Simulation summary

DFT-r2SCAN run on amorphous In-Ga-Zn oxide (In:Ga:Zn = 2:1:2), O atom (bonded to 1 In, 1 Ga and 1 Zn; 3.30 Å from the defect) at interstitial H (charge -1; as a hydroxyl; nearest metals Zn at 2.3 Å, Zn at 2.4 Å, In at 2.4 Å, Zn at 2.5 Å and Ga at 3.3 Å) (remark: not checked against measurements; a learned potential made the glass; it may ionize in a larger cell; metals trap two of the electrons, and in HSE06 such forms are almost never as stable as charge +1; without the cell's charged background, about 0.2 eV higher per unit of positive charge; with the core hole its sign may differ) finished: initial-state O 1s binding energy relative to the average for oxygen in the defect-free film = -0.21 eV, initial-state O 1s core-level binding energy shift relative to the same atom in the defect-free structure = 0.00 eV
DFT-r2SCAN run on amorphous phase of In-Ga-Zn-O with 1:4:1 cation stoichiometry, O atom (bonded to 3 Ga; 3.95 Å from the defect) at an O vacancy (charge +2; the missing O was bonded to 2 Ga and 1 Zn; nearest metals Ga at 1.6 Å, Ga at 2.4 Å, Zn at 2.7 Å, Ga at 3.0 Å and Ga at 3.5 Å) (remark: not checked against measurements; a learned potential made the glass; includes a lasting rearrangement of the glass; without the cell's charged background, about 0.2 eV higher per unit of positive charge; with the core hole its sign may differ) finished: initial-state O 1s binding energy relative to the average for oxygen in the defect-free film = 0.54 eV, initial-state O 1s core-level binding energy shift relative to the same atom in the defect-free structure = 0.65 eV
DFT-r2SCAN run on amorphous phase of In-Ga-Zn-O with 2:1:3 cation stoichiometry, O atom (bonded to 1 Ga and 3 Zn; 3.59 Å from the defect) at an O vacancy (charge +2; the missing O was bonded to 3 In and 1 Zn; nearest metals In at 2.1 Å, In at 2.4 Å, In at 2.7 Å, Zn at 2.8 Å and Zn at 3.4 Å) (remark: not checked against measurements; a learned potential made the glass; includes a lasting rearrangement of the glass; without the cell's charged background, about 0.2 eV higher per unit of positive charge; with the core hole its sign may differ) finished: initial-state O 1s binding energy relative to the average for oxygen in the defect-free film = 0.18 eV, initial-state O 1s core-level binding energy shift relative to the same atom in the defect-free structure = -0.33 eV
DFT-r2SCAN run on a-GaZnO (Ga:Zn = 5:1), O atom (bonded to 3 Ga; 3.75 Å from the defect) at interstitial H (charge -1; as H on metal; nearest metals Zn at 1.7 Å, Ga at 1.7 Å, Zn at 2.8 Å, Ga at 3.1 Å and Ga at 3.1 Å) (remark: not checked against measurements; a learned potential made the glass; usually not the lowest form at this charge; without the cell's charged background, about 0.2 eV higher per unit of positive charge; with the core hole its sign may differ) finished: initial-state O 1s binding energy relative to the average for oxygen in the defect-free film = -0.04 eV, initial-state O 1s core-level binding energy shift relative to the same atom in the defect-free structure = -0.26 eV
DFT-r2SCAN run on amorphous In-Zn oxide (In:Zn = 2:1), O atom (bonded to 2 In and 2 Zn; 3.45 Å from the defect) at an O vacancy (charge +2; the missing O was bonded to 3 In and 1 Zn; nearest metals In at 2.3 Å, Zn at 2.4 Å, In at 2.7 Å, In at 2.8 Å and In at 3.0 Å) (remark: not checked against measurements; a learned potential made the glass; includes a lasting rearrangement of the glass; without the cell's charged background, about 0.2 eV higher per unit of positive charge; with the core hole its sign may differ) finished: initial-state O 1s binding energy relative to the average for oxygen in the defect-free film = 0.39 eV, initial-state O 1s core-level binding energy shift relative to the same atom in the defect-free structure = 0.38 eV
DFT-r2SCAN run on amorphous InGaZnO4 (a-InGaZnO4), O atom (neighbours Ga at 1.81 Å (which has 4 O), Zn at 1.97 Å (5 O), In at 2.12 Å (4 O); 3.86 Å from the defect) at interstitial H (charge -1; as H on metal; nearest metals In at 1.8 Å, In at 2.2 Å, Zn at 2.4 Å, Ga at 3.1 Å and Ga at 3.3 Å) (remark: not checked against measurements; a learned potential made the glass; usually not the lowest form at this charge; includes a lasting rearrangement of the glass; without the cell's charged background, about 0.2 eV higher per unit of positive charge; with the core hole its sign may differ) finished: initial-state O 1s binding energy relative to the average for oxygen in the defect-free film = -0.18 eV, initial-state O 1s core-level binding energy shift relative to the same atom in the defect-free structure = -0.93 eV
DFT-r2SCAN run on amorphous phase of In-Ga-Zn-O with 5:1:3 cation stoichiometry, O atom (bonded to 2 In and 2 Zn; 3.09 Å from the defect) at interstitial H (charge -1; as a hydroxyl; nearest metals In at 2.3 Å, Zn at 2.5 Å, In at 2.5 Å, In at 2.7 Å and Zn at 3.0 Å) (remark: not checked against measurements; a learned potential made the glass; metals trap two of the electrons, and in HSE06 such forms are almost never as stable as charge +1; includes a lasting rearrangement of the glass; without the cell's charged background, about 0.2 eV higher per unit of positive charge; with the core hole its sign may differ) finished: initial-state O 1s binding energy relative to the average for oxygen in the defect-free film = 0.14 eV, initial-state O 1s core-level binding energy shift relative to the same atom in the defect-free structure = -0.10 eV
DFT-r2SCAN run on a-InZnO (In:Zn = 5:1), O atom (bonded to 4 In; 3.26 Å from the defect) at interstitial H (charge -1; as a hydroxyl; nearest metals In at 2.6 Å, In at 2.8 Å, In at 2.8 Å, In at 2.8 Å and In at 2.8 Å) (remark: not checked against measurements; a learned potential made the glass; it may ionize in a larger cell; metals trap two of the electrons, and in HSE06 such forms are almost never as stable as charge +1; includes a lasting rearrangement of the glass; without the cell's charged background, about 0.2 eV higher per unit of positive charge; with the core hole its sign may differ) finished: initial-state O 1s binding energy relative to the average for oxygen in the defect-free film = 0.37 eV, initial-state O 1s core-level binding energy shift relative to the same atom in the defect-free structure = 0.12 eV
DFT-r2SCAN run on amorphous phase of In-Ga-Zn-O with 2:3:1 cation stoichiometry, O atom (bonded to 3 In and 1 Zn; 2.74 Å from the defect) at an O vacancy (charge 0; the missing O was bonded to 2 In, 1 Ga and 1 Zn; nearest metals Zn at 1.6 Å, Ga at 1.7 Å, In at 2.4 Å, In at 2.6 Å and In at 3.5 Å) (remark: not checked against measurements; a learned potential made the glass; with the core hole its sign may differ) finished: initial-state O 1s binding energy relative to the average for oxygen in the defect-free film = 0.34 eV, initial-state O 1s core-level binding energy shift relative to the same atom in the defect-free structure = 0.24 eV
DFT-r2SCAN run on amorphous In-Ga oxide (In:Ga = 1:1), O atom (bonded to 3 Ga; 2.53 Å from the defect) at interstitial H (charge -1; as H on metal; nearest metals Ga at 1.7 Å, In at 1.9 Å, Ga at 2.9 Å, Ga at 3.0 Å and In at 3.5 Å) (remark: not checked against measurements; a learned potential made the glass; usually not the lowest form at this charge; without the cell's charged background, about 0.2 eV higher per unit of positive charge; with the core hole its sign may differ) finished: initial-state O 1s binding energy relative to the average for oxygen in the defect-free film = 0.06 eV, initial-state O 1s core-level binding energy shift relative to the same atom in the defect-free structure = -0.34 eV
DFT-r2SCAN run on a-InGaO (In:Ga = 1:2), O atom (bonded to 1 In and 2 Ga; 2.92 Å from the defect) at interstitial H (charge +1; as a hydroxyl; nearest metals Ga at 2.5 Å, In at 2.6 Å, Ga at 2.7 Å, Ga at 2.8 Å and In at 3.2 Å) (remark: not checked against measurements; a learned potential made the glass; without the cell's charged background, about 0.2 eV higher per unit of positive charge; with the core hole its sign may differ) finished: initial-state O 1s binding energy relative to the average for oxygen in the defect-free film = 0.09 eV, initial-state O 1s core-level binding energy shift relative to the same atom in the defect-free structure = 0.13 eV
DFT-r2SCAN run on amorphous In-Ga-Zn oxide (In:Ga:Zn = 1:1:4), O atom (bonded to 2 In and 2 Zn; 2.90 Å from the defect) at an O vacancy holding two H (charge 0; as two H on metals; the missing O was bonded to 2 In and 2 Zn; nearest metals In at 2.0 Å, Zn at 2.1 Å, Zn at 2.2 Å, In at 2.9 Å and Ga at 3.1 Å) (remark: not checked against measurements; a learned potential made the glass; with the core hole its sign may differ) finished: initial-state O 1s binding energy relative to the average for oxygen in the defect-free film = -0.52 eV, initial-state O 1s core-level binding energy shift relative to the same atom in the defect-free structure = -0.18 eV
DFT-r2SCAN run on amorphous Ga-Zn oxide (Ga:Zn = 1:5), O atom (bonded to 4 Zn; 3.87 Å from the defect) at interstitial H (charge +1; as a hydroxyl; nearest metals Zn at 2.5 Å, Ga at 2.5 Å, Zn at 2.5 Å, Zn at 2.6 Å and Zn at 2.7 Å) (remark: not checked against measurements; a learned potential made the glass; without the cell's charged background, about 0.2 eV higher per unit of positive charge; with the core hole its sign may differ) finished: initial-state O 1s binding energy relative to the average for oxygen in the defect-free film = -0.39 eV, initial-state O 1s core-level binding energy shift relative to the same atom in the defect-free structure = 0.03 eV
DFT-r2SCAN run on amorphous In-Ga-Zn oxide (In:Ga:Zn = 1:3:6), O atom (bonded to 1 Ga and 2 Zn; 3.95 Å from the defect) at an O vacancy holding two H (charge +2; as one H on metal and a hydroxyl; the missing O was bonded to 2 Ga and 1 Zn; nearest metals Ga at 1.8 Å, Ga at 1.9 Å, Zn at 2.6 Å, Zn at 3.2 Å and Ga at 3.4 Å) (remark: not checked against measurements; a learned potential made the glass; without the cell's charged background, about 0.2 eV higher per unit of positive charge; with the core hole its sign may differ) finished: initial-state O 1s binding energy relative to the average for oxygen in the defect-free film = -0.06 eV, initial-state O 1s core-level binding energy shift relative to the same atom in the defect-free structure = 0.18 eV
DFT-r2SCAN run on a-InGaO (In:Ga = 2:1), O atom (bonded to 1 In and 2 Ga; 3.01 Å from the defect) at an O vacancy holding one H (charge -1; as H on metal; the missing O was bonded to 3 In and 1 Ga; nearest metals In at 1.9 Å, Ga at 2.1 Å, In at 2.1 Å, In at 2.6 Å and In at 3.3 Å) (remark: not checked against measurements; a learned potential made the glass; the structure isn't a minimum in HSE06; it may ionize in a larger cell; metals trap two of the electrons, and in HSE06 such forms are almost never as stable as charge +1; without the cell's charged background, about 0.2 eV higher per unit of positive charge; with the core hole its sign may differ) finished: initial-state O 1s binding energy relative to the average for oxygen in the defect-free film = 0.77 eV, initial-state O 1s core-level binding energy shift relative to the same atom in the defect-free structure = 0.23 eV
DFT-r2SCAN run on a-GaZnO (Ga:Zn = 2:1), O atom (bonded to 2 Ga and 2 Zn; 2.81 Å from the defect) at interstitial H (charge -1; as a hydroxyl; nearest metals Zn at 2.3 Å, Ga at 2.4 Å, Zn at 2.9 Å, Ga at 2.9 Å and Ga at 3.1 Å) (remark: not checked against measurements; a learned potential made the glass; metals trap two of the electrons; includes a lasting rearrangement of the glass; without the cell's charged background, about 0.2 eV higher per unit of positive charge; with the core hole its sign may differ) finished: initial-state O 1s binding energy relative to the average for oxygen in the defect-free film = -0.42 eV, initial-state O 1s core-level binding energy shift relative to the same atom in the defect-free structure = -0.86 eV
DFT-r2SCAN run on amorphous phase of In-Ga-Zn-O with 1:2:1 cation stoichiometry, O atom (bonded to 1 In, 2 Ga and 1 Zn; 3.71 Å from the defect) at an O vacancy with one H 3.9 Å away (charge -1; as H on metal; the missing O was bonded to 1 In, 2 Ga and 1 Zn; the metals nearest to the vacant site are Ga at 1.8 Å, In at 2.0 Å, In at 2.2 Å, Zn at 2.5 Å and In at 3.2 Å) (remark: not checked against measurements; a learned potential made the glass; the structure isn't a minimum in HSE06; metals trap two of the electrons, and in HSE06 such forms are almost never as stable as charge +1; without the cell's charged background, about 0.2 eV higher per unit of positive charge; with the core hole its sign may differ) finished: initial-state O 1s binding energy relative to the average for oxygen in the defect-free film = -0.08 eV, initial-state O 1s core-level binding energy shift relative to the same atom in the defect-free structure = 0.02 eV
DFT-r2SCAN run on amorphous phase of In-Ga-Zn-O with 10:1:1 cation stoichiometry, O atom (neighbours In at 2.08 Å (which has 5 O), In at 2.22 Å (5 O), In at 2.25 Å (5 O), In at 2.36 Å (6 O)), undefected host, quenched structure no. 5 (remark: not checked against measurements; a learned potential made the glass) finished: initial-state O 1s binding energy relative to the average for oxygen in the defect-free film = 0.32 eV
DFT-r2SCAN run on amorphous Ga2O3 (a-Ga2O3), O atom (bonded to 3 Ga; 2.31 Å from the defect) at an O vacancy holding one H (charge +1; as H on metal; the missing O was bonded to 3 Ga; nearest metals Ga at 1.9 Å, Ga at 2.2 Å, Ga at 2.6 Å, Ga at 2.7 Å and Ga at 2.9 Å) (remark: not checked against measurements; a learned potential made the glass; without the cell's charged background, about 0.2 eV higher per unit of positive charge; with the core hole its sign may differ) finished: initial-state O 1s binding energy relative to the average for oxygen in the defect-free film = 0.37 eV, initial-state O 1s core-level binding energy shift relative to the same atom in the defect-free structure = 0.54 eV
DFT-r2SCAN run on amorphous phase of In-Ga-Zn-O with 3:2:1 cation stoichiometry, O atom (bonded to 2 In and 2 Ga; 3.88 Å from the defect) at interstitial H (charge +1; as a hydroxyl; nearest metals Ga at 2.4 Å, In at 2.5 Å, In at 2.8 Å, In at 2.9 Å and In at 3.0 Å) (remark: not checked against measurements; a learned potential made the glass; without the cell's charged background, about 0.2 eV higher per unit of positive charge; with the core hole its sign may differ) finished: initial-state O 1s binding energy relative to the average for oxygen in the defect-free film = 0.15 eV, initial-state O 1s core-level binding energy shift relative to the same atom in the defect-free structure = 0.03 eV
DFT-r2SCAN run on amorphous In-Ga oxide (In:Ga = 1:5), O atom (bonded to 3 Ga; 3.87 Å from the defect) at interstitial H (charge +1; as a hydroxyl; nearest metals Ga at 2.5 Å, Ga at 2.6 Å, In at 2.7 Å, Ga at 3.2 Å and Ga at 3.4 Å) (remark: not checked against measurements; a learned potential made the glass; includes a lasting rearrangement of the glass; without the cell's charged background, about 0.2 eV higher per unit of positive charge; with the core hole its sign may differ) finished: initial-state O 1s binding energy relative to the average for oxygen in the defect-free film = 0.32 eV, initial-state O 1s core-level binding energy shift relative to the same atom in the defect-free structure = 0.04 eV
DFT-r2SCAN run on a-InZnO (In:Zn = 1:2), O atom (bonded to 1 In and 2 Zn; to 2 In and 2 Zn without the defect; 2.56 Å from the defect) at an O vacancy with two H 4.1 and 4.2 Å away (charge 0; as two H on metals; the missing O was bonded to 4 In; the metals nearest to the vacant site are In at 2.3 Å, In at 2.6 Å, In at 2.6 Å, In at 2.8 Å and Zn at 3.0 Å) (remark: not checked against measurements; a learned potential made the glass; with the core hole its sign may differ) finished: initial-state O 1s binding energy relative to the average for oxygen in the defect-free film = -0.40 eV, initial-state O 1s core-level binding energy shift relative to the same atom in the defect-free structure = -0.43 eV
DFT-r2SCAN run on amorphous phase of In-Ga-Zn-O with 1:1:2 cation stoichiometry, O atom (bonded to 2 In and 2 Zn; 3.13 Å from the defect) at interstitial H (charge -1; as H on metal; nearest metals Zn at 1.8 Å, Zn at 1.8 Å, Zn at 2.5 Å, Zn at 2.7 Å and In at 3.0 Å) (remark: not checked against measurements; a learned potential made the glass; usually not the lowest form at this charge; without the cell's charged background, about 0.2 eV higher per unit of positive charge; with the core hole its sign may differ) finished: initial-state O 1s binding energy relative to the average for oxygen in the defect-free film = -0.15 eV, initial-state O 1s core-level binding energy shift relative to the same atom in the defect-free structure = -0.10 eV
DFT-r2SCAN run on amorphous In2O3 (a-In2O3), O atom (bonded to 4 In; 3.28 Å from the defect) at an O vacancy (charge +2; the missing O was bonded to 4 In; nearest metals In at 2.3 Å, In at 2.5 Å, In at 2.5 Å, In at 2.7 Å and In at 3.7 Å) (remark: not checked against measurements; a learned potential made the glass; without the cell's charged background, about 0.2 eV higher per unit of positive charge; with the core hole its sign may differ) finished: initial-state O 1s binding energy relative to the average for oxygen in the defect-free film = 0.06 eV, initial-state O 1s core-level binding energy shift relative to the same atom in the defect-free structure = 0.21 eV